Simulation summary

Compound, Case, Method, Remark, Result
Si(110) with adsorbed H covering the rest of the surface, "band of the antisymmetric stretch of H bonded to two Si (one mode per cell) at the reacting site after the step Si2H5* → SiH* + SiH4(g) (at two bonded surface atoms (Si-Si2H5 and Si-H)), simulation cell of 1.3 nm²", rev-vdW-DF2, not checked against measurements; the product may have lower forms, "infrared intensity (per cell, field normal to the surface) 16 km/mol"
amorphous SiO₂ with a surface OH density of 4.1 nm⁻², "band of the bend of OH bonded to Si (mixed with the Si-O stretch of OH bonded to Si; motion of the slab's own bonds; the 4th highest in wavenumber of 4 such; 3 modes per cell), simulation cell of 1.5 nm²", r2SCAN+rVV10, "not checked against measurements; one small patch, and a learned potential made the glass; less sure, as it couples to atoms that were held", "infrared intensity (per cell, field normal to the surface) 120 km/mol"
"Ge(100)-(2×1), with one OH and one H on each dimer, and every OH on the same side of the row", "band of the Hf-Cl stretch of Cl bonded to Hf (the higher in wavenumber of 2 such; one mode per cell) at the reacting site after the step O-H* + HfCl4 → O-HfCl3* + HCl, 1.3 nm² cell", rev-vdW-DF2, not checked against measurements; the product may have lower forms, "infrared intensity (per cell, field normal to the surface) 31 km/mol"
β-Si₃N₄(0001) surface terminated with 6.0 OH and 6.0 NH per nm², "band of the bend of NH bonded to two Si (mixed with the torsion of OH bonded to Si; bend of OH bonded to Si; the lower in wavenumber of 2 such; 9 modes per cell), simulation cell of 1.5 nm²", DFT (PBEsol), "not checked against measurements; rough, from few k-points", "infrared intensity (per cell, summed over both in-plane directions) 610 km/mol"
hydroxylated monoclinic HfO₂(-111) with terminal and bridging OH densities of 2.3 and 2.3 nm⁻² respectively, "band of the symmetric Si-C stretch of CH3 bonded to Si (one mode per cell) at the reacting site after the step O-H* + SiMe3(NMe2) → O-SiMe3* + HNMe2, simulation cell of 1.3 nm²", r2SCAN+rVV10, not checked against measurements; the product may have lower forms, "infrared intensity (per cell, field normal to the surface) 0.0 km/mol"
hydroxylated alpha-Al₂O₃ (0001) carrying 15.3 × 10¹⁴ bridging OH/cm², "band of the antisymmetric Mo-F stretch of F bonded to Mo (mixed with the skeletal bend at Al bonded to six O; one mode per cell) at the reacting site after the step O-H* + O-MoF5* → (O)2MoF4* + HF (earlier: MoF6 binds at O-H and loses F as HF), simulation cell of 1.4 nm²", r2SCAN+rVV10, "not checked against measurements; the product may have lower forms; less sure, as it couples to atoms that were held", "infrared intensity (per cell, field normal to the surface) 0.1 km/mol"
GaN(10-10) with all Ga on-top sites singly occupied by NH₂ and all N on-top sites by H, "band of the Ga-N stretch of NH2 bonded to Ga (mixed with the antisymmetric Ga-N stretch of NH bonded to three Ga; skeletal bend at NH bonded to three Ga; 6 modes per cell), simulation cell of 1.0 nm²", rev-vdW-DF2, not checked against measurements, "infrared intensity (per cell, field normal to the surface) 86 km/mol"
pristine Ru(0001), "band of the skeletal bend at C bonded to two C and N (mixed with the skeletal bend at CH bonded to two C and Ru; the highest in wavenumber of 3 such; one mode per cell) at the reacting site after the step aniline → NHPh* + H* (aniline dissociates at a bond to H), simulation cell of 1.0 nm²", DFT (PBEsol), not checked against measurements; the product may have lower forms, "infrared intensity (per cell, field normal to the surface) 0.3 km/mol"